| Compound | Symmetry | Case | Functional | Remark | Result |
|---|---|---|---|---|---|
| m-HfO2 | - | fluorine in an interstitial position, q = -1, n_def = 1 × 10²⁰ cm⁻³, no scattering by free carriers | HSE06 (partly with r²SCAN force constants) + T-matrix and Boltzmann transport | the same calculation in r2SCAN missed its lab check on dopants that give free carriers; the defect's scattering is probably a little low; the host's anharmonic force constants fit less well than usual | mean phonon-defect scattering rate τ⁻¹ at 1.5 THz from the force-constant perturbation VK alone 7.8 ns⁻¹; mean phonon-defect scattering rate τ⁻¹ at 2 THz from the force-constant perturbation VK alone 38 ns⁻¹; mean phonon-defect scattering rate τ⁻¹ at 3 THz from the force-constant perturbation VK alone 45 ns⁻¹; mean phonon-defect scattering rate τ⁻¹ at 4 THz from the force-constant perturbation VK alone 49 ns⁻¹; mean phonon-defect scattering rate τ⁻¹ at 6 THz from the force-constant perturbation VK alone 88 ns⁻¹; mean phonon-defect scattering rate τ⁻¹ at 8 THz from the force-constant perturbation VK alone 120 ns⁻¹ |
| gaseous WF | - | name: tungsten monofluoride | binary-encounter-Bethe (BEB) theory on G0W0 levels//ωB97X-D3(BJ) | not checked against measurements | total EI cross section (10 eV) 0.590 Å²; total EI cross section (12 eV) 1.44 Å²; total EI cross section (15 eV) 2.57 Å²; total EI cross section (20 eV) 4.27 Å²; total EI cross section (30 eV) 6.20 Å²; total EI cross section (50 eV) 7.50 Å² |
| In_2 adsorbed on pristine β-Si3N4(0001) | - | lowest total energy among the structures sampled, no cluster-surface reaction | rev-vdW-DF2 | the same calculation in r2SCAN+rVV10 missed its lab check; the surface is metastable, as it has a lower form | Eb/n relative to isolated adatoms (positive = attractive) 0.28 eV; energy to remove one atom from the cluster as an isolated adatom 0.55 eV; E_bind per atom, free-atom reference (positive = stable) 3.17 eV |
| free-standing ZrO2 slab (parent phase: antipolar orthorhombic Pbca, orientation: (201), cation layers: 12) | - | hkl relative to a 10.1 Å × 5.3 Å × 5.1 Å cell, unpassivated | r²SCAN+rVV10 | not checked against measurements; the k-mesh can miss a band edge | two-surface average ionization energy (IE) 6.11 eV; χ (mean of both faces) 2.04 eV; computed energy band gap (counting any surface states) 4.1 eV |
| Co | P63/mmc | in shear on (11-22) along [11-2-3], other stresses relaxed | r²SCAN | - | true shear stress at a shear strain of 1.4% 1.40 GPa; true shear stress at a shear strain of 2.4% 2.37 GPa; true shear stress at a shear strain of 3% 2.82 GPa; true shear stress at a shear strain of 3.5% 3.21 GPa; true shear stress at a shear strain of 4.4% 3.46 GPa |
| As2 Se3 | C2/m, monoclinic | platinum in an interstitial position | HSE | a lower state may be missing; this method missed its lab check | max. stable charge state q 2 e; lower end of the stable charge-state range -2 e |
| a-Ga-Zn-O (cation ratio Ga:Zn = 2:1) | - | Ga atom (bonded to 4 O; 2.62 Å from the defect) at interstitial H (charge -1; as a hydroxyl; nearest metals Ga at 2.4 Å, Ga at 2.5 Å, Ga at 2.6 Å, Ga at 2.8 Å and Zn at 3.0 Å) | r²SCAN | not checked against measurements; a learned potential made the glass; metals trap two of the electrons; includes a lasting rearrangement of the glass; without the cell's charged background, about 0.2 eV higher per unit of positive charge; with the core hole its sign may differ | Ga 1s binding energy shift without final-state effects, relative to the Ga average in the defect-free film 0.36 eV; change in the atom's initial-state Ga 1s binding energy on introducing the defect 0.04 eV |
| Hf1 O4 Zr1 | Pc, monoclinic | carbon–lanthanum complex (C_O–La_Hf), polar orthorhombic phase, Hf and Zr in alternate (001) planes, charge 0, spin 1/2, on the O site with 2 Hf and 2 Zr at a mean 2.19 Å, about C1 symmetry, nucleus: Hf with 6 O at 2.00 to 2.30 Å and 1 C at 2.17 Å, 2.17 Å from the atom with the most spin | PBEsol on HSE06 geometries | this charge is never the stable one | local spin population from Voronoi analysis 0.022 electrons |
| reaction AlH3(N(CH3)3)* → AlH3* + N(CH3)3* on Mo(110) precovered with 3.6 N(CH3)2 per nm² | - | supercell area of 1.12 nm² | harmonic transition-state theory on r²SCAN+rVV10//rev-vdW-DF2 | the same calculation in rev-vdW-DF2 missed its lab check on clean surfaces' barriers; the layer rearranges into a higher form than its reference, and a lower one may exist; it may split as it lands; no saddle, and the path may rise further; may be too fast, as any rise to the separated fragments isn't counted | log10(kf/s⁻¹) at 200 °C -4.2; log10(kf/s⁻¹) at 300 °C -0.9; log10(kf/s⁻¹) at 400 °C 1.4 |
| Ge(001)-(2×1):H | - | reaction GeH3SiH3(g) + H* → GeH3* + SiH4(g) (exchange with a surface group; the two bonds swap partners) at a surface Sn atom next to Ge, 2.56 nm² supercell | r²SCAN+rVV10 | the path's product lies well above the lowest | ZPE correction to the reaction energy, separated reactants → separated products -0.06 eV |
| amorphous Ga2O3 | - | O atom (bonded to 3 Ga; 2.68 Å from the defect) at an O vacancy (charge 0; the missing O was bonded to 3 Ga; nearest metals Ga at 1.4 Å, Ga at 1.6 Å, Ga at 2.3 Å, Ga at 3.1 Å and Ga at 3.6 Å) | r²SCAN | not checked against measurements; a learned potential made the glass; with the core hole its sign may differ | O 1s binding energy shift without final-state effects, relative to the O average in the defect-free film 0.23 eV; change in the atom's initial-state O 1s binding energy on introducing the defect 0.06 eV |
| rutile SnO2 | - | antimony–vacancy complex (Sb_Sn–Vac_Sn), charge -2, spin 1/2, about C1 symmetry, nucleus: O with 2 Sn at 2.06 to 2.09 Å, with the most spin | DD-PBE0 on HSE06 geometries | not fully relaxed | isotropic hyperfine parameter a for ¹⁷O -50.2 MHz; A_dip(¹⁷O) (A∥ = A_iso + 2A_dip) -133 MHz; ¹⁷O quadrupole coupling constant -14.2 MHz; local spin population from Voronoi analysis 0.910 electrons |
| hydroxylated α-Al2O3(0001), with 15.3 bridging OH per nm², then modified (OH replaced by Br: 0.7 per nm²) | - | recoil ejection of Br from the surface, outermost Br coordinated to 1 Al of the surface, one run after a 5.596 eV kick straight out along the normal, lateral cell area 1.37 nm², 0 K | r²SCAN molecular dynamics | - | force on Br at 14.8 fs (positive back toward the surface) 0.60 eV/Å; force on Br at 28.3 fs (positive back toward the surface) 0.83 eV/Å; force on Br at 43.3 fs (positive back toward the surface) 0.93 eV/Å; force on Br at 58.3 fs (positive back toward the surface) 0.89 eV/Å; force on Br at 74.8 fs (positive back toward the surface) 0.76 eV/Å |
| surface reaction IrCl(CO)3(ads) → IrCl(CO)2(ads) + CO(ads) on C2H5-covered Ir(111) (3.9 C2H5 per nm²) | - | supercell area of 1.03 nm² | harmonic transition-state theory on RPBE//rev-vdW-DF2 | the layer rearranges into a higher form than its reference, and a lower one may exist; an adsorbed state may be short-lived; it may split as it lands; may be too fast, as any rise to the separated fragments isn't counted; the reactant is unbound in this method, so this means little | log10(kf/s⁻¹) at 200 °C 7.7; log10(kf/s⁻¹) at 300 °C 8.6; log10(kf/s⁻¹) at 400 °C 9.1 |
| the reaction AlI3* → AlI2* + I* on Al-terminated Al3Ti(110) precovered with 17.1 Al per nm² | - | 1.4 nm² cell | rev-vdW-DF2 | this method missed its lab check on clean surfaces' barriers; the top lies below the separated reactants or products | energy of the activated complex relative to the reactant in the gas phase -1.55 eV; change in apparent activation energy relative to the clean surface, both measured from the gas phase 0.88 eV |
| unsupported (001) nanosheet comprising 6 cationic layers of m-Hf0.5Zr0.5O2 (P21/c) | - | Hf and Zr in alternate planes, 2×1 cell, bare, doped with 1 Y for Hf and 1 interstitial H per 53 Å² cell, dopants in the second cation layer at the face with the lower vacuum level before doping | PBEsol on r²SCAN+rVV10 geometries | the same calculation in r2SCAN+rVV10 missed its lab check; includes a move of the H to the surface | energy change on moving Y from the middle of the film to this layer (negative if favorable) -0.873 eV per Y |
| Cl diffusion along the coincidence interface of Mo(110) with Ti(0001) | - | matched at 15:14 surface cells, rotated by 0.4°, Ti strained by 1.4% and -0.6% | GGA-PBEsol | the same calculation in r2SCAN missed its lab check; an idealized interface; metastable, as the host can rebuild around the defect; the defect probably lies lower away from the interface; not relaxed in its magnetic state; the interface's composition is only metastable; a lower structure of the clean boundary exists | Cl interstitial/interstitialcy migration energy, [1-12] direction 1.70 eV |
| the reaction Nb(CH3)3Cl2* → Nb(CH3)3Cl* + Cl* on Si-terminated NbSi2(10-12) precovered with 9.8 H per nm² | - | 1.53 nm² cell | harmonic transition-state theory on r²SCAN+rVV10//rev-vdW-DF2 | the same calculation in rev-vdW-DF2 missed its lab check on clean surfaces' barriers; the layer rearranges into a higher form than its reference, and a lower one may exist; the saddle has no imaginary mode on a rigid slab; the surface itself rearranges; may be too fast, as any rise to the separated fragments isn't counted | log10(kf/s⁻¹) at 200 °C 8.9; log10(kf/s⁻¹) at 300 °C 9.7; log10(kf/s⁻¹) at 400 °C 10.3 |
| gallium dangling bond back-bonded to three nitrogen atoms near the interface of SiO2 on polar GaN faces | - | 0.7 Å into the GaN from interface 1, the Ga face, (0001), of GaN against SiO2, total charge 0, reaction: Ga• + NH3 → Ga-NH2 + H | r²SCAN + transition-state theory with a kT/h prefactor | one path at one site in one model; the released atom ends up bonded, not free; only one step of a longer route, starting from an intermediate; not checked against measurements | log₁₀ of the forward reaction rate (s⁻¹) including zero-point energy at 125 °C -2.4; log₁₀ of the forward reaction rate (s⁻¹) including zero-point energy at 400 °C 4.1; log10 k_−1 (k_−1 in s⁻¹, reverse step, ZPE-corrected) at 125 °C 9.6; log10 k_−1 (k_−1 in s⁻¹, reverse step, ZPE-corrected) at 400 °C 11.2 |
| O vacancy near the interface of amorphous SiO2 on monolayer MoS2 | - | distance to interface 1 = 4.1 Å, in a-SiO2, Si coordination number 2 | HSE06+D3(BJ) | one site in one model; this method missed its lab check | A_iso(29Si) of the atom with the highest spin population, q = +1 -1121.7 MHz |
| hydroxylated wurtzite ZnO(10-10), with 3.0 terminal OH, 3.0 bridging OH and 3.0 H2O per nm² | - | adsorbed product of the step O-H* + Si2Cl6 → O-Si(SiCl3)Cl2* + HCl (SiCl3 = trichlorosilyl), coverage 0.75 per nm² | r²SCAN on r²SCAN+rVV10 geometries | the product may have lower forms | change in vacuum level on adsorption (after minus before) 0.48 eV |
| wurtzite AlN | - | beryllium–germanium complex (Be_Al–Ge_Al), lowest-energy structure taken separately for each charge | HSE | not checked against measurements | algebraically smallest eigenvalue of Pij, the elastic dipole tensor, in the 0 charge state (positive if the crystal expands) -5.9 eV; second-largest principal component of the elastic dipole tensor for charge state 0 (positive if the defect expands the lattice) -5.5 eV; P1 in the 0 charge state (elastic dipole principal values ordered P1 ≥ P2 ≥ P3, positive for dilatation of the crystal) -4.7 eV |
| the reaction Co(Me-amd)2* → Co(CH3NC(CH3)NCH2)(Me-amd)* + H* on Co/Si-terminated CoSi(100) precovered with 3.8 I per nm² | - | 1.56 nm² cell, Me-amd: N,N'-dimethylacetamidinate | rev-vdW-DF2 | this method missed its lab check on clean surfaces' barriers; the barrier may be far too high, as the path may not begin at the reactant's lowest pose; the search may have missed a lower arrangement of the layer; the clean surface was searched harder than the layer; it binds differently on the clean surface | change in apparent activation energy relative to the clean surface, both measured from the gas phase 1.39 eV |
| an interstitial H2 molecule in amorphous In-Ga-Zn oxide (In:Ga:Zn = 2:2:1) | - | mean over sites beside voids | HSE06 (relaxed in HSE06) | a learned potential made the glass; not checked against measurements | lowest single-hop diffusion barrier for H2 (q = 0) 0.62 eV |